First-principles data

H₅NiSr₂(100) slab (I4mm), 7.8 Å slab; optB88-vdW; D(E) averaged from about 0.2 eV below to about 0.2 eV above EF: 0.324 states/eV per atom
MgPd₄Pt(100) slab (Cmmm), 5.9 Å slab; r2SCAN; D(E) averaged from about 0.2 eV below to about 0.2 eV above EF: 1.087 states/eV per atom
Hf₄NbZn₅(101) slab (P4/mmm), 13.0 Å slab; optB88-vdW; D(E) averaged from about 0.2 eV below to about 0.2 eV above EF: 0.782 states/eV per atom
CuRhTi₆(100) slab (I4/mmm), 6.4 Å slab; r2SCAN; D(E) averaged from about 0.2 eV below to about 0.2 eV above EF: 1.330 states/eV per atom
Zr4Ag3 (I4/mmm), (100) surface, 5.0 Å film; HSE06; D(E) averaged from about 0.2 eV below to about 0.2 eV above EF: 0.966 states/eV per atom
Sc5PdGa4 (P4/mmm), (110) surface, 9.4 Å film; r2SCAN; D(E) averaged from about 0.2 eV below to about 0.2 eV above EF: 0.748 states/eV per atom
Au₄Cu₅Zn, (100) surface slab, thickness ≈ 13 Å, indices referred to the ordered cell, Ag substituted for the outermost Au; HSE06; D(E) averaged from about 0.2 eV below to about 0.2 eV above EF: 0.222 states/eV per atom
Cu₂NiO₃(010) slab (Pmmn), 4.7 Å slab; PBEsol (remark: not the ground state); D(E) averaged from about 0.2 eV below to about 0.2 eV above EF: 0.829 states/eV per atom; spin polarization ratio near the Fermi energy: 12.73 %
MoTaW₂(110) slab (Fm3̄m), 6.7 Å slab; r2SCAN+SOC; D(E) averaged from about 0.2 eV below to about 0.2 eV above EF: 0.944 states/eV per atom
AgGa₅Mg₄(110) slab (P4/mmm), 4.2 Å slab; vdW-DF2 (remark: doubtful); D(E) averaged from about 0.2 eV below to about 0.2 eV above EF: 0.428 states/eV per atom
GaSeZr(100) slab (P4/nmm), 3.7 Å slab; HSE06; D(E) averaged from about 0.2 eV below to about 0.2 eV above EF: 0.380 states/eV per atom
Cu₅Pt₄(100) slab (I4/mmm), 3.9 Å slab; PBEsol (remark: doubtful); D(E) averaged from about 0.2 eV below to about 0.2 eV above EF: 1.079 states/eV per atom
Al₅CoCu₄(100) slab (C2/m), 15.0 Å slab; LDA; D(E) averaged from about 0.2 eV below to about 0.2 eV above EF: 0.408 states/eV per atom
Cu₆NiSc₂ (C2/m); v2-sregTM; D(E) averaged from about 0.2 eV below to about 0.2 eV above EF: 0.408 states/eV per atom
CaNi₂P₄(010) slab (Fddd), 6.9 Å slab; r2SCAN+rVV10; D(E) averaged from about 0.2 eV below to about 0.2 eV above EF: 0.374 states/eV per atom
CoCu₄, (0001) surface slab, parent-cubic {111} orientation, with a thickness of about 10 Å; rVV10+SOC; D(E) averaged from about 0.2 eV below to about 0.2 eV above EF: 0.533 states/eV per atom; highest spin magnetic moment among all atomic sites: 1.455 μ_B; maximum absolute site-resolved orbital moment m_orb: 0.054 μ_B